{"formula": "amorphous In-Ga-Zn oxide (In:Ga:Zn = 2:1:3)", "case": "O atom (of a hydroxyl; neighbours In at 2.16 Å (which has 6 O), In at 2.20 Å (6 O), In at 2.36 Å (6 O); H at 0.975 Å; 0.98 Å from the defect) at interstitial H (charge +1; as a hydroxyl; nearest metals In at 2.5 Å, Zn at 2.6 Å, In at 2.6 Å, Zn at 2.7 Å and Zn at 2.8 Å)", "xc": "LAK with a full core hole on r2SCAN geometries", "remark": "such values missed their lab check; a learned potential made the glass", "E_onset(with defect) − E_onset(without defect) for the same atom's O K-edge absorption [eV]": 2.23, "O K-edge XANES centroid shift (same atom, with defect minus without) [eV]": 1.27}
{"formula": "amorphous In-Ga-Zn-O (In:Ga:Zn = 4:1:1)", "case": "O atom (neighbours Ga at 1.88 Å (which has 4 O), Ga at 1.96 Å (4 O), Zn at 2.15 Å (3 O), In at 2.16 Å (5 O); 2.33 Å from the defect) at an O vacancy (charge 0; the missing O was bonded to 2 In, 1 Ga and 1 Zn; nearest metals Zn at 1.7 Å, Ga at 2.0 Å, In at 2.4 Å, In at 2.6 Å and Ga at 3.2 Å)", "xc": "r2SCAN with half a core hole", "remark": "such values missed their lab check; a learned potential made the glass", "E_onset(with defect) − E_onset(without defect) for the same atom's O K-edge absorption [eV]": -0.56, "O K-edge XANES centroid shift (same atom, with defect minus without) [eV]": -0.30}
{"formula": "low-density amorphous InGaZnO4 (5.24 g/cm³)", "case": "O atom (neighbours Ga at 1.80 Å (which has 4 O), Zn at 1.91 Å (2 O), In at 2.12 Å (5 O); 3.22 Å from the defect) at an O vacancy (charge 0; the missing O was bonded to 2 In, 1 Ga and 1 Zn; nearest metals Ga at 1.6 Å, Zn at 1.7 Å, In at 2.5 Å, In at 3.2 Å and Ga at 3.8 Å)", "xc": "r2SCAN with half a core hole", "remark": "such values missed their lab check; a learned potential made the glass", "E_onset(with defect) − E_onset(without defect) for the same atom's O K-edge absorption [eV]": -0.64, "O K-edge XANES centroid shift (same atom, with defect minus without) [eV]": 0.08}
{"formula": "amorphous In-Ga oxide (In:Ga = 1:1)", "case": "O atom (neighbours Ga at 1.85 Å (which has 4 O), In at 2.15 Å (5 O), In at 2.22 Å (6 O), In at 2.23 Å (5 O); 1.47 Å from the defect) at an O vacancy (charge +2; the missing O was bonded to 3 In and 1 Ga; nearest metals In at 2.0 Å, In at 2.1 Å, Ga at 2.3 Å, In at 2.5 Å and Ga at 3.3 Å)", "xc": "r2SCAN with a full core hole", "remark": "such values missed their lab check; a learned potential made the glass", "E_onset(with defect) − E_onset(without defect) for the same atom's O K-edge absorption [eV]": 0.12, "O K-edge XANES centroid shift (same atom, with defect minus without) [eV]": 0.26}
{"formula": "amorphous Ga-Zn-O with Ga:Zn = 2:1", "case": "O atom (of those within 4 Å) whose 1s level changes most at an O vacancy (charge +2)", "xc": "LAK with a full core hole on r2SCAN geometries", "remark": "such values missed their lab check; a learned potential made the glass; some sites include a lasting rearrangement of the glass", "shift in the O K-edge absorption threshold from that of the same atom with no defect, average of 34 sites [eV]": -0.02, "shift of the O K-edge absorption threshold with respect to the same atom in the absence of the defect, minimum across 34 sites [eV]": -1.39, "defect-induced shift of the O K-edge XAS onset for the same atom (highest of 34 sites) [eV]": 0.66, "1σ width of the distribution of O K-edge absorption onset shifts over 34 sites [eV]": 0.45, "avg. O K-edge XAS ΔE_onset (14 sites bonded to 2 Ga + 1 Zn, ref. same atom without defect) [eV]": -0.04, "avg. O K-edge XAS ΔE_onset (3 sites bonded to 2 Ga + 2 Zn, ref. same atom without defect) [eV]": 0.37}
{"formula": "amorphous In-Ga-Zn oxide (In:Ga:Zn = 3:2:1)", "case": "O atom (of a hydroxyl; neighbours Zn at 2.03 Å (which has 3 O), In at 2.23 Å (6 O); H at 0.985 Å; 0.98 Å from the defect) at interstitial H (charge +1; as a hydroxyl; nearest metals Zn at 2.4 Å, In at 2.6 Å, Zn at 2.8 Å, Ga at 3.2 Å and Ga at 3.4 Å)", "xc": "r2SCAN with a full core hole", "remark": "such values missed their lab check; a learned potential made the glass", "E_onset(with defect) − E_onset(without defect) for the same atom's O K-edge absorption [eV]": 1.04, "O K-edge XANES centroid shift (same atom, with defect minus without) [eV]": 0.46}
{"formula": "amorphous In-Ga-Zn-O (In:Ga:Zn = 2:3:1)", "case": "O atom (of a hydroxyl; neighbours In at 2.14 Å (which has 5 O), In at 2.37 Å (6 O), In at 2.43 Å (5 O); H at 0.986 Å; 0.99 Å from the defect) at interstitial H (charge +1; as a hydroxyl; nearest metals In at 2.5 Å, In at 2.6 Å, In at 2.8 Å, In at 2.9 Å and Ga at 3.1 Å)", "xc": "r2SCAN with a full core hole", "remark": "such values missed their lab check; a learned potential made the glass", "E_onset(with defect) − E_onset(without defect) for the same atom's O K-edge absorption [eV]": 2.03, "O K-edge XANES centroid shift (same atom, with defect minus without) [eV]": 1.05}
{"formula": "amorphous In-Ga-Zn oxide (In:Ga:Zn = 2:1:2)", "case": "O atom (neighbours Zn at 1.95 Å (which has 4 O), Ga at 2.15 Å (5 O), In at 2.18 Å (6 O), In at 2.24 Å (6 O); 3.5 Å from the defect) at an O vacancy (charge 0; the missing O was bonded to 2 Ga and 1 Zn; nearest metals Ga at 1.3 Å, Zn at 1.9 Å, Ga at 2.7 Å, Zn at 2.8 Å and In at 3.4 Å)", "xc": "LAK with a full core hole on r2SCAN geometries", "remark": "such values missed their lab check; a learned potential made the glass; includes a lasting rearrangement of the glass", "E_onset(with defect) − E_onset(without defect) for the same atom's O K-edge absorption [eV]": 0.15, "O K-edge XANES centroid shift (same atom, with defect minus without) [eV]": -0.10}
{"formula": "amorphous In-Ga-Zn-O (In:Ga:Zn = 3:1:1)", "case": "O atom (of a hydroxyl; neighbours Zn at 2.02 Å (which has 4 O), In at 2.19 Å (6 O), In at 2.35 Å (6 O); H at 0.990 Å; 0.99 Å from the defect) at interstitial H (charge +1; as a hydroxyl; nearest metals Zn at 2.3 Å, In at 2.6 Å, In at 2.6 Å, In at 2.6 Å and In at 3.0 Å)", "xc": "r2SCAN with half a core hole", "remark": "such values missed their lab check; a learned potential made the glass; the structure isn't a minimum in HSE06; includes a lasting rearrangement of the glass", "E_onset(with defect) − E_onset(without defect) for the same atom's O K-edge absorption [eV]": 2.19, "O K-edge XANES centroid shift (same atom, with defect minus without) [eV]": 1.66}
{"formula": "amorphous In-Ga-Zn-O (In:Ga:Zn = 1:1:2)", "case": "O atom (neighbours Ga at 1.83 Å (which has 4 O), Zn at 1.92 Å (4 O), Zn at 1.92 Å (4 O); 3.45 Å from the defect) at an O vacancy (charge +2; the missing O was bonded to 4 Zn; nearest metals Zn at 2.2 Å, Zn at 2.5 Å, Zn at 2.6 Å, Ga at 3.3 Å and Ga at 3.6 Å)", "xc": "r2SCAN with a full core hole", "remark": "such values missed their lab check; a learned potential made the glass", "E_onset(with defect) − E_onset(without defect) for the same atom's O K-edge absorption [eV]": -0.57, "O K-edge XANES centroid shift (same atom, with defect minus without) [eV]": 0.20}
{"formula": "amorphous Ga-Zn-O with Ga:Zn = 1:1", "case": "O atom (of a hydroxyl; neighbours Ga at 1.93 Å (which has 5 O), Zn at 2.02 Å (5 O), Zn at 2.14 Å (4 O); H at 0.983 Å; 0.98 Å from the defect) at interstitial H (charge +1; as a hydroxyl; nearest metals Zn at 2.3 Å, Ga at 2.6 Å, Ga at 2.6 Å, Zn at 2.6 Å and Zn at 2.7 Å)", "xc": "r2SCAN with half a core hole", "remark": "such values missed their lab check; a learned potential made the glass", "E_onset(with defect) − E_onset(without defect) for the same atom's O K-edge absorption [eV]": 1.93, "O K-edge XANES centroid shift (same atom, with defect minus without) [eV]": 1.41}
{"formula": "amorphous In-Ga-Zn-O (In:Ga:Zn = 1:3:6)", "case": "O atom (neighbours Ga at 1.87 Å (which has 4 O), Zn at 1.99 Å (4 O), Zn at 2.02 Å (4 O), Zn at 2.26 Å (3 O); 3.45 Å from the defect) at an O vacancy (charge 0; the missing O was bonded to 4 Zn; nearest metals Zn at 1.6 Å, Zn at 1.8 Å, Zn at 1.8 Å, Zn at 2.9 Å and Zn at 3.1 Å)", "xc": "r2SCAN with half a core hole", "remark": "such values missed their lab check; a learned potential made the glass", "E_onset(with defect) − E_onset(without defect) for the same atom's O K-edge absorption [eV]": -0.42, "O K-edge XANES centroid shift (same atom, with defect minus without) [eV]": -0.15}
{"formula": "amorphous In-Ga-Zn-O (In:Ga:Zn = 10:1:1)", "case": "O atom (neighbours Ga at 1.88 Å (which has 4 O), In at 2.10 Å (6 O), In at 2.25 Å (5 O), Zn at 2.44 Å (5 O); 3.33 Å from the defect) at an O vacancy (charge +2; the missing O was bonded to 3 In and 1 Ga; nearest metals Ga at 2.0 Å, In at 2.3 Å, In at 2.4 Å, In at 2.9 Å and In at 3.5 Å)", "xc": "LAK with a full core hole on r2SCAN geometries", "remark": "such values missed their lab check; a learned potential made the glass; includes a lasting rearrangement of the glass", "E_onset(with defect) − E_onset(without defect) for the same atom's O K-edge absorption [eV]": -0.77, "O K-edge XANES centroid shift (same atom, with defect minus without) [eV]": -0.47}
{"formula": "amorphous In-Ga-Zn-O (In:Ga:Zn = 1:2:1)", "case": "O atom (neighbours Ga at 1.81 Å (which has 4 O), In at 2.07 Å (4 O), In at 2.42 Å (6 O); 2.03 Å from the defect) at an O vacancy (charge +2; the missing O was bonded to 1 In and 2 Ga; nearest metals Ga at 2.0 Å, In at 2.4 Å, Ga at 3.0 Å, Ga at 3.1 Å and Ga at 3.2 Å)", "xc": "LAK with a full core hole on r2SCAN geometries", "remark": "such values missed their lab check; a learned potential made the glass", "E_onset(with defect) − E_onset(without defect) for the same atom's O K-edge absorption [eV]": -0.35, "O K-edge XANES centroid shift (same atom, with defect minus without) [eV]": -0.23}
{"formula": "amorphous In-Ga-Zn oxide (In:Ga:Zn = 1:3:2)", "case": "O atom (neighbours Ga at 1.84 Å (which has 4 O), Zn at 1.90 Å (4 O), Zn at 1.91 Å (4 O); 3.25 Å from the defect) at an O vacancy (charge 0; the missing O was bonded to 2 In and 1 Ga; nearest metals In at 1.3 Å, In at 1.8 Å, Ga at 2.9 Å, Zn at 3.3 Å and Zn at 3.5 Å)", "xc": "r2SCAN with half a core hole", "remark": "such values missed their lab check; a learned potential made the glass", "E_onset(with defect) − E_onset(without defect) for the same atom's O K-edge absorption [eV]": -0.35, "O K-edge XANES centroid shift (same atom, with defect minus without) [eV]": 0.05}
{"formula": "amorphous In-Zn-O with In:Zn = 1:1", "case": "O atom (of a hydroxyl; neighbours In at 2.07 Å (which has 5 O), In at 2.30 Å (6 O), In at 2.47 Å (6 O); H at 1.010 Å; 1.01 Å from the defect) at interstitial H (charge +1; as a hydroxyl; nearest metals In at 2.6 Å, Zn at 2.6 Å, In at 2.6 Å, In at 2.7 Å and In at 3.2 Å)", "xc": "LAK with a full core hole on r2SCAN geometries", "remark": "such values missed their lab check; a learned potential made the glass", "E_onset(with defect) − E_onset(without defect) for the same atom's O K-edge absorption [eV]": 2.15, "O K-edge XANES centroid shift (same atom, with defect minus without) [eV]": 1.37}
{"formula": "amorphous In-Ga-O with In:Ga = 1:5", "case": "O atom (of a hydroxyl; neighbours Ga at 1.89 Å (which has 4 O), Ga at 2.03 Å (6 O); H at 0.974 Å; 0.97 Å from the defect) at interstitial H (charge +1; as a hydroxyl; nearest metals Ga at 2.3 Å, Ga at 2.5 Å, Ga at 2.5 Å, Ga at 2.7 Å and Ga at 3.2 Å)", "xc": "LAK with a full core hole on r2SCAN geometries", "remark": "such values missed their lab check; a learned potential made the glass", "E_onset(with defect) − E_onset(without defect) for the same atom's O K-edge absorption [eV]": 1.88, "O K-edge XANES centroid shift (same atom, with defect minus without) [eV]": 0.80}
{"formula": "amorphous In-Ga-O with In:Ga = 3:1", "case": "O atom (neighbours In at 2.08 Å (which has 5 O), In at 2.12 Å (5 O), In at 2.12 Å (5 O); 2.68 Å from the defect) at an O vacancy (charge +2; the missing O was bonded to 3 In; nearest metals In at 2.4 Å, In at 2.6 Å, In at 2.8 Å, In at 2.8 Å and Ga at 2.9 Å)", "xc": "r2SCAN with half a core hole", "remark": "such values missed their lab check; a learned potential made the glass", "E_onset(with defect) − E_onset(without defect) for the same atom's O K-edge absorption [eV]": -0.49, "O K-edge XANES centroid shift (same atom, with defect minus without) [eV]": -0.25}
{"formula": "amorphous Ga-Zn-O with Ga:Zn = 1:5", "case": "O atom (of a hydroxyl; neighbours Zn at 1.98 Å (which has 4 O), Zn at 2.07 Å (5 O), Zn at 2.40 Å (5 O); H at 0.977 Å; 0.98 Å from the defect) at interstitial H (charge +1; as a hydroxyl; nearest metals Zn at 2.4 Å, Zn at 2.5 Å, Zn at 2.6 Å, Zn at 2.8 Å and Zn at 2.8 Å)", "xc": "r2SCAN with half a core hole", "remark": "such values missed their lab check; a learned potential made the glass", "E_onset(with defect) − E_onset(without defect) for the same atom's O K-edge absorption [eV]": 1.77, "O K-edge XANES centroid shift (same atom, with defect minus without) [eV]": 1.15}
{"formula": "amorphous In-Ga-Zn-O (In:Ga:Zn = 2:1:1)", "case": "O atom (neighbours Ga at 1.97 Å (which has 4 O), Ga at 1.99 Å (4 O), Zn at 2.11 Å (4 O), In at 2.30 Å (6 O); 2.21 Å from the defect) at an O vacancy (charge +2; the missing O was bonded to 1 In, 1 Ga and 1 Zn; nearest metals Ga at 2.1 Å, Zn at 2.1 Å, In at 2.3 Å, In at 3.7 Å and In at 3.8 Å)", "xc": "LAK with a full core hole on r2SCAN geometries", "remark": "such values missed their lab check; a learned potential made the glass", "E_onset(with defect) − E_onset(without defect) for the same atom's O K-edge absorption [eV]": 0.26, "O K-edge XANES centroid shift (same atom, with defect minus without) [eV]": -0.03}
{"formula": "amorphous In-Zn oxide (In:Zn = 1:3)", "case": "O atom (neighbours Zn at 1.90 Å (which has 4 O), Zn at 2.01 Å (4 O), Zn at 2.02 Å (4 O), In at 2.08 Å (5 O); 2.39 Å from the defect) at an O vacancy (charge +2; the missing O was bonded to 2 In and 2 Zn; nearest metals Zn at 2.1 Å, Zn at 2.5 Å, In at 2.5 Å, Zn at 2.9 Å and In at 2.9 Å)", "xc": "LAK with a full core hole on r2SCAN geometries", "remark": "such values missed their lab check; a learned potential made the glass; includes a lasting rearrangement of the glass", "E_onset(with defect) − E_onset(without defect) for the same atom's O K-edge absorption [eV]": -0.19, "O K-edge XANES centroid shift (same atom, with defect minus without) [eV]": 0.20}
{"formula": "amorphous In-Ga-Zn-O (In:Ga:Zn = 5:1:6)", "case": "O atom (of a hydroxyl; neighbours Zn at 2.05 Å (which has 4 O), In at 2.18 Å (6 O), In at 2.22 Å (5 O); H at 1.020 Å; 1.02 Å from the defect) at interstitial H (charge +1; as a hydroxyl; nearest metals Zn at 2.2 Å, In at 2.5 Å, Zn at 2.5 Å, In at 2.5 Å and In at 2.6 Å)", "xc": "r2SCAN with a full core hole", "remark": "such values missed their lab check; a learned potential made the glass", "E_onset(with defect) − E_onset(without defect) for the same atom's O K-edge absorption [eV]": 1.50, "O K-edge XANES centroid shift (same atom, with defect minus without) [eV]": 0.90}
{"formula": "amorphous In-Zn-O with In:Zn = 1:5", "case": "O atom (of a hydroxyl; neighbours Zn at 1.97 Å (which has 4 O), Zn at 2.01 Å (4 O), Zn at 2.06 Å (4 O); H at 1.006 Å; 1.01 Å from the defect) at interstitial H (charge +1; as a hydroxyl; nearest metals Zn at 2.2 Å, Zn at 2.3 Å, Zn at 2.4 Å, Zn at 2.5 Å and Zn at 2.6 Å)", "xc": "r2SCAN with half a core hole", "remark": "such values missed their lab check; a learned potential made the glass", "E_onset(with defect) − E_onset(without defect) for the same atom's O K-edge absorption [eV]": 2.32, "O K-edge XANES centroid shift (same atom, with defect minus without) [eV]": 1.34}
{"formula": "amorphous Ga-Zn-O with Ga:Zn = 1:2", "case": "O atom (neighbours Ga at 1.96 Å (which has 4 O), Zn at 2.02 Å (4 O), Ga at 2.07 Å (4 O), Zn at 2.10 Å (4 O); 2.48 Å from the defect) at an O vacancy (charge +2; the missing O was bonded to 1 Ga and 3 Zn; nearest metals Ga at 2.1 Å, Zn at 2.3 Å, Zn at 2.4 Å, Zn at 2.5 Å and Zn at 3.2 Å)", "xc": "LAK with a full core hole on r2SCAN geometries", "remark": "such values missed their lab check; a learned potential made the glass", "E_onset(with defect) − E_onset(without defect) for the same atom's O K-edge absorption [eV]": 0.04, "O K-edge XANES centroid shift (same atom, with defect minus without) [eV]": -0.21}
{"formula": "amorphous In-Ga-Zn-O (In:Ga:Zn = 1:4:1)", "case": "O atom (of a hydroxyl; neighbours Zn at 1.91 Å (which has 4 O), In at 2.18 Å (6 O); H at 0.973 Å; 0.97 Å from the defect) at interstitial H (charge +1; as a hydroxyl; nearest metals Zn at 2.4 Å, Ga at 2.6 Å, In at 2.7 Å, Ga at 2.9 Å and Ga at 3.3 Å)", "xc": "LAK with a full core hole on r2SCAN geometries", "remark": "such values missed their lab check; a learned potential made the glass", "E_onset(with defect) − E_onset(without defect) for the same atom's O K-edge absorption [eV]": 1.17, "O K-edge XANES centroid shift (same atom, with defect minus without) [eV]": 0.62}
{"formula": "amorphous In2O3 (a-In2O3)", "case": "O atom (neighbours In at 2.15 Å (which has 5 O), In at 2.16 Å (6 O), In at 2.18 Å (6 O), In at 2.42 Å (5 O); 2.75 Å from the defect) at an O vacancy (charge 0; the missing O was bonded to 4 In; nearest metals In at 1.8 Å, In at 1.9 Å, In at 2.2 Å, In at 2.9 Å and In at 3.5 Å)", "xc": "r2SCAN with a full core hole", "remark": "such values missed their lab check; a learned potential made the glass; it may ionize in a larger cell", "E_onset(with defect) − E_onset(without defect) for the same atom's O K-edge absorption [eV]": -0.33, "O K-edge XANES centroid shift (same atom, with defect minus without) [eV]": 0.03}
{"formula": "amorphous In-Zn oxide (In:Zn = 1:2)", "case": "O atom (of a hydroxyl; neighbours In at 2.17 Å (which has 5 O), In at 2.33 Å (6 O), In at 2.34 Å (5 O); H at 0.970 Å; 0.97 Å from the defect) at interstitial H (charge +1; as a hydroxyl; nearest metals In at 2.5 Å, In at 2.5 Å, In at 2.6 Å, In at 2.7 Å and In at 3.5 Å)", "xc": "LAK with a full core hole on r2SCAN geometries", "remark": "such values missed their lab check; a learned potential made the glass; includes a lasting rearrangement of the glass", "E_onset(with defect) − E_onset(without defect) for the same atom's O K-edge absorption [eV]": 2.34, "O K-edge XANES centroid shift (same atom, with defect minus without) [eV]": 0.76}
{"formula": "amorphous In-Zn oxide (In:Zn = 2:1)", "case": "O atom (of a hydroxyl; neighbours Zn at 2.05 Å (which has 4 O), In at 2.21 Å (6 O), Zn at 2.30 Å (5 O); H at 0.996 Å; 1.0 Å from the defect) at interstitial H (charge +1; as a hydroxyl; nearest metals Zn at 2.4 Å, In at 2.7 Å, In at 2.7 Å, Zn at 2.8 Å and In at 2.9 Å)", "xc": "r2SCAN with half a core hole", "remark": "such values missed their lab check; a learned potential made the glass; includes a lasting rearrangement of the glass", "E_onset(with defect) − E_onset(without defect) for the same atom's O K-edge absorption [eV]": 1.75, "O K-edge XANES centroid shift (same atom, with defect minus without) [eV]": 1.19}
{"formula": "amorphous In-Ga-O with In:Ga = 1:2", "case": "O atom (of a hydroxyl; neighbours In at 2.13 Å (which has 6 O), In at 2.19 Å (5 O), In at 2.30 Å (6 O); H at 1.000 Å; 1.0 Å from the defect) at interstitial H (charge +1; as a hydroxyl; nearest metals Ga at 2.5 Å, In at 2.6 Å, In at 2.6 Å, In at 2.9 Å and In at 2.9 Å)", "xc": "r2SCAN with a full core hole", "remark": "such values missed their lab check; a learned potential made the glass; includes a lasting rearrangement of the glass", "E_onset(with defect) − E_onset(without defect) for the same atom's O K-edge absorption [eV]": 1.72, "O K-edge XANES centroid shift (same atom, with defect minus without) [eV]": 1.38}
{"formula": "amorphous In-Zn-O with In:Zn = 5:1", "case": "O atom (of a hydroxyl; neighbours In at 2.18 Å (which has 6 O), In at 2.29 Å (6 O), In at 2.56 Å (6 O); H at 0.975 Å; 0.97 Å from the defect) at interstitial H (charge +1; as a hydroxyl; nearest metals Zn at 2.5 Å, In at 2.6 Å, In at 2.7 Å, In at 2.9 Å and In at 3.1 Å)", "xc": "r2SCAN with a full core hole", "remark": "such values missed their lab check; a learned potential made the glass", "E_onset(with defect) − E_onset(without defect) for the same atom's O K-edge absorption [eV]": 1.88, "O K-edge XANES centroid shift (same atom, with defect minus without) [eV]": 0.94}